At the r2SCAN meta-GGA level, Li₂HgI₄ (lithium mercury iodide) [I-42m, #121] (at p = 0.5 GPa) shows a lowest zone-center optical phonon frequency (negative if imaginary) of 37.12 cm-1, a mean high-frequency relative permittivity of 4.005 and a polarization-averaged long-wavelength refractive index of 2.001.